First-principles data

## monoclinic ZrO2, space group P21/c, doped with barium (3.12% of cation sites) and containing 1.56% compensating oxygen vacancies, clamped to the polar phase's (111) plane at +2% biaxial strain, in its own lowest orientation, one quasi-random Zr31BaO63 cell
DFT (LDA) results
remark: not checked against measurements
average clamped static dielectric constant: 20.9
zero-frequency out-of-plane permittivity, strain-clamped, with long axis roughly 55° and twofold axis roughly 55° from the film normal and the normal in the obtuse monoclinic angle: 21.8
average ion-clamped dielectric constant ε∞: 5.44
smallest principal component of the clamped static dielectric tensor: 18.0
intermediate principal value of the clamped static dielectric tensor: 22.0
maximum principal value of the clamped static dielectric tensor (constant strain): 22.8

## monoclinic ZrO2, space group P21/c, doped with magnesium (6.25% of cation sites) and containing 3.12% compensating oxygen vacancies, clamped to the polar phase's (001) plane at 0% biaxial strain, in its own lowest orientation, one quasi-random Zr30Mg2O62 cell
DFT-PBEsol results
remark: not checked against measurements
average clamped static dielectric constant: 19.6
static ε^S33 in the film frame, long axis along the normal and twofold axis in the plane: 16.8
average ion-clamped dielectric constant ε∞: 5.14
smallest principal component of the clamped static dielectric tensor: 16.7
intermediate principal value of the clamped static dielectric tensor: 20.9
maximum principal value of the clamped static dielectric tensor (constant strain): 21.1

## monoclinic (P21/c) HfO2 with Sn on 6.25% of the cation sites, clamped to the polar phase's (001) plane at -2% biaxial strain, in its own lowest orientation, one quasi-random Hf30Sn2O64 cell
DFT-r2SCAN results
remark: not checked against measurements
average clamped static dielectric constant: 16.9
static ε^S33 in the film frame, long axis along the normal and twofold axis in the plane: 14.7
average ion-clamped dielectric constant ε∞: 4.57
smallest principal component of the clamped static dielectric tensor: 14.1
intermediate principal value of the clamped static dielectric tensor: 17.9
maximum principal value of the clamped static dielectric tensor (constant strain): 18.7

## Hf0.5Zr0.5O2 (Pca2₁) doped with Ge at 6.25% of the cation sublattice, (001) film at -3% biaxial strain, one quasi-random Hf15Zr15Ge2O64 cell
DFT-PBEsol results
remark: not checked against measurements
average clamped static dielectric constant: 21.9
κ along the surface normal of the film (static, fixed strain): 23.7
average ion-clamped dielectric constant ε∞: 5.34
static k value along the long a-axis at fixed strain: 19.5
static relative permittivity εr along the b axis at constant strain: 22.7
static dielectric constant parallel to the polarization axis c at constant strain: 23.7

## Sc,Ta-codoped polar orthorhombic Hf0.5Zr0.5O2 (Pca2₁) with 3.12% Sc and 3.12% Ta on the cation sites, stress-free, one quasi-random Hf15Zr15ScTaO64 cell
DFT-HSE06 results
average clamped static dielectric constant: 22.9
static k value along the long a-axis at fixed strain: 19.9
static relative permittivity εr along the b axis at constant strain: 24.8
static dielectric constant parallel to the polarization axis c at constant strain: 24.0

## Ca-doped, O-deficient tetragonal Hf0.5Zr0.5O2 (P42/nmc) with Ca on 3.12% of cation sites and compensating vacancies on 1.56% of O sites, clamped to the polar phase's (111) plane at 0% biaxial strain, in its own lowest orientation, one quasi-random Zr16Hf15CaO63 cell
DFT-r2SCAN results
remark: the same calculation in r2SCAN+rVV10 missed its lab check; functionals disagree widely
average clamped static dielectric constant: 71.7
out-of-plane static dielectric constant (constant strain, fourfold axis ~55° from the surface normal): 95.1
smallest principal component of the clamped static dielectric tensor: 19.6
intermediate principal value of the clamped static dielectric tensor: 68.7
maximum principal value of the clamped static dielectric tensor (constant strain): 126.9

## P21/c monoclinic phase of ZrO2 with Ce dopants occupying 6.25% of cation sites, clamped to the polar phase's (111) plane at +1% biaxial strain, in its own lowest orientation, one quasi-random Zr30Ce2O64 cell
DFT-PBEsol results
remark: not checked against measurements
average clamped static dielectric constant: 23.2
zero-frequency out-of-plane permittivity, strain-clamped, with long axis roughly 55° and twofold axis roughly 55° from the film normal and the normal in the obtuse monoclinic angle: 24.4
average ion-clamped dielectric constant ε∞: 5.67
smallest principal component of the clamped static dielectric tensor: 20.6
intermediate principal value of the clamped static dielectric tensor: 23.8
maximum principal value of the clamped static dielectric tensor (constant strain): 25.4

## tetragonal (P42/nmc) Hf0.5Zr0.5O2 doped with La on 6.25% of the cation sites, with compensating vacancies on 1.56% and uncompensated vacancies on 3.12% of the O sites, stress-free, one quasi-random Hf15Zr15La2O61 cell
DFT-HSE06 results
remark: the same calculation in r2SCAN+rVV10 missed its lab check; the tetragonal cell is distorted, and is tetragonal only on average
average clamped static dielectric constant: 34.9
smallest principal component of the clamped static dielectric tensor: 22.9
intermediate principal value of the clamped static dielectric tensor: 37.7
maximum principal value of the clamped static dielectric tensor (constant strain): 44.0

## Gd-doped, O-deficient tetragonal Hf0.5Zr0.5O2 (P42/nmc) with Gd on 6.25% of cation sites and compensating vacancies on 1.56% of O sites, clamped to the polar phase's (111) plane at -3% biaxial strain, in its own lowest orientation, one quasi-random Hf15Zr15Gd2O63 cell
DFT-PBEsol results
remark: the same calculation in r2SCAN+rVV10 missed its lab check; the tetragonal cell is distorted, and is tetragonal only on average
average clamped static dielectric constant: 27.1
out-of-plane static dielectric constant (constant strain, fourfold axis ~55° from the surface normal): 26.4
smallest principal component of the clamped static dielectric tensor: 20.1
intermediate principal value of the clamped static dielectric tensor: 26.5
maximum principal value of the clamped static dielectric tensor (constant strain): 34.8

## perovskite BaTiO3 with 1 Ti vacancy and 2 O vacancies in 8 formula units, lowest arrangement found, stress-free, space group Cm, pseudocubic axes a ≤ b ≤ c, single domain at 0 K and fixed strain
r2SCAN+rVV10 with PBEsol's Born charges and ε∞ results
remark: this method missed its lab check; the cell is polar, so this may be a frozen ferroelectric's response
mean static dielectric constant ε0: 59.8
static dielectric tensor component εaa: 71.5
zero-frequency dielectric constant for E ∥ b: 71.5
c-axis static κ: 36.4

## HfO2 (Pca2₁) doped with Sn at 18.8% of the cation sublattice, stress-free, one quasi-random Hf26Sn6O64 cell
DFT-HSE06 results
average clamped static dielectric constant: 22.0
static k value along the long a-axis at fixed strain: 17.2
static relative permittivity εr along the b axis at constant strain: 23.0
static dielectric constant parallel to the polarization axis c at constant strain: 25.8

## polar Pca2₁ HfO2 containing Gd on 6.25% of cation sites together with compensating O-site vacancies on 1.56% of O sites, (111) film at -1% biaxial strain, one quasi-random Hf30Gd2O63 cell
r2SCAN+rVV10 results
remark: not checked against measurements
average clamped static dielectric constant: 20.6
κ along the surface normal of the film (static, fixed strain): 21.1
average ion-clamped dielectric constant ε∞: 4.69
static k value along the long a-axis at fixed strain: 18.3
static relative permittivity εr along the b axis at constant strain: 21.8
static dielectric constant parallel to the polarization axis c at constant strain: 21.7

## La,Mo-codoped polar orthorhombic HfO2 (Pca2₁) with 6.25% La and 3.12% Mo on the cation sites, stress-free, one quasi-random Hf29La2MoO64 cell
DFT-HSE06 results
average clamped static dielectric constant: 23.9
static k value along the long a-axis at fixed strain: 20.3
static relative permittivity εr along the b axis at constant strain: 26.1
static dielectric constant parallel to the polarization axis c at constant strain: 25.2

## polar orthorhombic (Pca21) ZrO2 with Mn on 6.25% of the cation sites and compensating vacancies on 3.12% of the O sites, stress-free, one quasi-random Zr30Mn2O62 cell
DFT (LDA) results
average clamped static dielectric constant: 24.7
static k value along the long a-axis at fixed strain: 21.0
static relative permittivity εr along the b axis at constant strain: 25.6
static dielectric constant parallel to the polarization axis c at constant strain: 27.5

## monoclinic HfO2, space group P21/c, doped with scandium (6.25% of cation sites) and containing 1.56% compensating oxygen vacancies, clamped to the polar phase's (111) plane at -3% biaxial strain, in its own lowest orientation, one quasi-random Hf30Sc2O63 cell
DFT-PBEsol results
remark: not checked against measurements; the monoclinic phase is strongly distorted
average clamped static dielectric constant: 19.8
static out-of-plane κ at fixed strain, long axis ≈55° and twofold axis ≈55° from the film normal, normal within its acute angle: 19.1
average ion-clamped dielectric constant ε∞: 4.92
smallest principal component of the clamped static dielectric tensor: 15.7
intermediate principal value of the clamped static dielectric tensor: 19.3
maximum principal value of the clamped static dielectric tensor (constant strain): 24.4

## Hf0.5Zr0.5O2 (Pca2₁) doped with Ti at 12.5% of the cation sublattice, stress-free, one quasi-random Hf14Zr14Ti4O64 cell
DFT-PBEsol results
average clamped static dielectric constant: 29.2
static k value along the long a-axis at fixed strain: 24.6
static relative permittivity εr along the b axis at constant strain: 32.2
static dielectric constant parallel to the polarization axis c at constant strain: 30.7